Simulation summary

Task: estimate the SevenNet-l3i5 (machine-learned potential) result for Cs2OsO2F4 (C2/m, #12) (-1.2% strain applied along the [001] axis).
Answer: elastic strain energy 0.147 meV atom⁻¹ and stress along the uniaxial loading direction (positive for tension) -0.194 GPa

Q: What does r²SCAN give for γ-Si3N4 (Fd-3m) (+2% biaxial strain in the (111) plane)?
A: The lowest Γ-point phonon frequency excluding acoustic modes (imaginary reported as negative) is 304.3 1/cm.

Q: What does GGA-PBEsol give for monoclinic LuOF?
A: The calculated bandgap is 4.60 eV.

Q: What does GGA-PBEsol give for FeRh2Sn (I4/mmm)?
A: The density of states within about 0.4 eV of the Fermi energy is 0.827 states/eV per atom, the spin polarization near EF is -59.74 % and the largest on-site spin moment is 3.105 μB.

Q: What does r²SCAN give for Ga2Al5P4Bi3 (R3m, #160) (remark: without LO-TO splitting)?
A: The highest-frequency Γ mode without LO–TO splitting is 438 1/cm.

Task: estimate the HSE result for Y2Se3 (yttrium selenide) (C2/m, #12).
Answer: calculated bandgap 2.05 eV

Q: What does r²SCAN give for InGa2B2As5 (R3m, #160) (under 6 GPa pressure) (remark: without LO-TO splitting)?
A: The highest-frequency Γ mode without LO–TO splitting is 656 1/cm.

Q: What does rVV10 give for Mo2ReSSe5 (Cm, #8)?
A: The cell volume per atom is 20.6 A^3/atom.

Q: What does r²SCAN give for Tl2ZrCl4IBr (Cm) (remark: doubtful: two programs disagree under PBEsol)?
A: The electron effective mass is 1.87 m₀.

Task: estimate the HSE result for the Mg-Au-Tl compound Mg4AuTl (I422, #97).
Answer: cell volume per atom 22.5 A^3/atom

Q: What does LDA give for ordered Ga0.8Al0.2Sb0.6As0.4 (Imm2, #44) (remark: doubtful: the gap is so narrow that the bands may be crossed or inverted)?
A: The calculated minimum direct band gap is 0.134 eV.

Q: What does HSE give for ordered Rb0.5Li0.5GaS2 (I-4, #82) (+3% biaxial strain parallel to (100), zero out-of-plane strain)?
A: The calculated bandgap is 3.38 eV.

Task: estimate the r2SCAN+SOC result for ordered Ba0.5Sr0.5CaSi0.75Ge0.25 (I4mm, #107).
Answer: electron effective mass 0.19 m₀

Task: estimate the HSE result for Cs2AuAs (cesium gold arsenide) (Cmcm, #63).
Answer: calculated bandgap 1.49 eV

Q: What does r2SCAN+D3(BJ)-ATM give for Zr3S3Se2Te (Cm, #8) (+1.5% (001) biaxial strain)?
A: The elastic strain energy is 4.679 meV atom⁻¹ and the avg. in-plane stress (+ = tension) is 1.942 GPa.

Q: What does TPSS give for FrRbAg2Te2 (francium rubidium silver telluride) (P-3m1, #164) (under 4.5 GPa pressure)?
A: The cell volume per atom is 31.8 A^3/atom.